Task: estimate the revTPSS result for PbLaO₂Br [I4mm].
Answer: reciprocal of the direction-averaged inverse hole effective mass 2.349 m0

Task: estimate the DFT-LDA result for SiSe₂ [Ibam] (+0.75% [100] uniaxial strain).
Answer: reciprocal of the direction-averaged inverse hole effective mass 1.481 m0

Task: estimate the PBEsol+D3 result for Ag3PS4 [Pmn21].
Answer: reciprocal of the direction-averaged inverse hole effective mass 0.917 m0

Q: What does HSE06+D3(BJ) give for C₁₀H₁₀Br₂N₂ [P-1] (under 1 GPa) (remark: doubtful)?
A: The reciprocal of the direction-averaged inverse hole effective mass is 3.994 m0.

Task: estimate the DFT (PBEsol) result for hexagonal La2O3 [P-3m1] (+4.5% shear strain between [1-100] and [0001]) (remark: doubtful).
Answer: reciprocal of the direction-averaged inverse hole effective mass 1.506 m0

Task: estimate the LAK result for chalcopyrite MgSiN2 [I-42d].
Answer: reciprocal of the direction-averaged inverse hole effective mass 1.563 m0

Q: What does r2SCAN meta-GGA give for Al₆NAs₅ [R3]?
A: The reciprocal of the direction-averaged inverse hole effective mass is 0.401 m0, the Hill-averaged shear modulus GH is 50.04 GPa, the E_VRH is 126.0 GPa, the C11 is 161.3 GPa and the C12 is 59.20 GPa.

Q: What does r2SCAN+rVV10 give for C₂H₆Cl₅TaTe [Cmc2₁] (under 2 GPa)?
A: The reciprocal of the direction-averaged inverse hole effective mass is 1.376 m0.

Task: estimate the WC result for Li₂Mg₂Sr₃As₄ [P-3m1].
Answer: reciprocal of the direction-averaged inverse hole effective mass 0.279 m0

Task: estimate the rVV10 result for C₅H₁₀N₂Se₂ [C2/c].
Answer: reciprocal of the direction-averaged inverse hole effective mass 2.218 m0, Hill-averaged shear modulus GH 5.31 GPa, E_VRH 14.22 GPa and ν_VRH 0.339

Task: estimate the PBEsol+D3(BJ) result for MgB2O4 [I4/m] (remark: doubtful).
Answer: reciprocal of the direction-averaged inverse hole effective mass 3.649 m0

Q: What does DFT (PBEsol) give for NiLaBaAsO₆ [Cm] (remark: doubtful)?
A: The reciprocal of the direction-averaged inverse hole effective mass is 3.462 m0.